DFT results

clean Cu(100), reaction HfCl4 → HfCl3* + Cl* at a full inhibitor layer of butanethiol (bound by BuSH → C4H9S* + ½ H2; 5.9 per nm²), in-plane cell area 1.01 nm² / rev-vdW-DF2//r2SCAN+rVV10 (remark: not checked against measurements; includes a rearrangement of the surface; the inhibitors move aside, over an unknown barrier) / ΔE, separated reactants → adsorbed products 1.16 eV
clean W(110), MoF6 adsorbed on a full inhibitor layer of butanal (bound by butanal → C4H7O* + ½ H2; 4.0 per nm²), in-plane cell area 1.48 nm² / rev-vdW-DF2//r2SCAN+rVV10 (remark: not checked against measurements; the adsorbed precursor is ionized, so this holds only at about one per cell) / molecular adsorption energy (negative if bound) -0.89 eV
non-crystalline SiO<sub>2</sub> with 4.1 surface OH groups per square nanometer, reaction O-H* + NiCp2 → O-Ni(C5H5)* + CpH (NiCp2 = bis(cyclopentadienyl)nickel), in-plane cell area 1.45 nm², pressure of the gas 10 Pa / transition-state theory on HSE06-D3(BJ)//r2SCAN+rVV10 (remark: r2SCAN+rVV10 missed its lab check on sticking probabilities; one patch of a glass that a learned potential made; the adsorbed and transition states count from slightly different forms of the surface; the reference surface relaxed to a lower form; the slab has a lower form) / log10 of the site-normalized net reaction rate in s⁻¹ at 150 °C, with competing channels neglected -1.1 / log10 of the site-normalized net reaction rate in s⁻¹ at 250 °C, with competing channels neglected -0.9 / log10 of the site-normalized net reaction rate in s⁻¹ at 350 °C, with competing channels neglected -0.7 / log10 of the site-normalized net reaction rate in s⁻¹ at 450 °C, with competing channels neglected -0.6
amino-functionalized HfO<sub>2</sub>(001) (monoclinic phase, μ-NH<sub>2</sub> coverage 3.8/nm², μ-OH coverage 3.8/nm²), reaction O-H* + Ru(tmm)(CO)3 → O-Ru(CO)3(tmm·H)* (Ru(tmm)(CO)3 = tricarbonyl(trimethylenemethane)ruthenium), in-plane cell area 1.06 nm² / r2SCAN+rVV10 (remark: this method missed its lab check on barriers; a lower path may exist; crowded by its periodic images; the slab has a lower form) / ΔE<sub>TS</sub> (vs. separated reactants) 1.88 eV
bare TiN(100), reaction [C3H5O]* + Ru(EtCp)2 → EtCp* + [C3H5O]Ru(EtCp)* (Ru(EtCp)2 = bis(ethylcyclopentadienyl)ruthenium) at a full inhibitor layer of acetone (bound by acetone → C3H5O* + ½ H2; 3.4 per nm²), 1.78 nm² cell, gas at 10 Pa / transition-state theory on r2SCAN+rVV10 (remark: not checked against measurements; from a constrained structure, not a true saddle; with estimated vibrations) / Arrhenius activation energy at 250 °C, relative to the adsorbed state 4.87 eV / log10 of the prefactor of the reaction from the adsorbed state in s⁻¹ at 250 °C 13.5 / base-10 logarithm of the unimolecular rate constant from the adsorbed state in s⁻¹ at 250 °C -33.4 / log10 of the reaction probability per impingement at T = 250 °C -45.9
bare Ru(0001), reaction [C4H9S]* + Ta(NtBu)(NMe2)3 → NMe2* + [C4H9S]Ta(NtBu)(NMe2)2 (Ta(NtBu)(NMe2)3 = (tert-butylimido)tris(dimethylamido)tantalum) at a full inhibitor layer of butanethiol (bound by BuSH → C4H9S* + ½ H2; 5.7 per nm²), less one molecule per cell,, 1.57 nm² cell, gas at 10 Pa / transition-state theory on r2SCAN+rVV10 (remark: not checked against measurements; from a constrained structure, not a true saddle; with estimated vibrations) / log10 of the prefactor of the reaction from the adsorbed state in s⁻¹ at 250 °C 9.3 / base-10 logarithm of the unimolecular rate constant from the adsorbed state in s⁻¹ at 250 °C -36.6